{"compound": "Bi3InS6", "space_group": "Cmc21", "method": "r²SCAN+rVV10", "mean force-constant self-term for Bi [N/m]": 77, "mean force-constant self-term for In [N/m]": 160, "mean force-constant self-term for S [N/m]": 92}
{"compound": "Na2PtH4", "space_group": "I4/mmm", "method": "r2SCAN meta-GGA", "mean force-constant self-term for Na [N/m]": 36, "mean force-constant self-term for Pt [N/m]": 370, "mean force-constant self-term for H [N/m]": 96}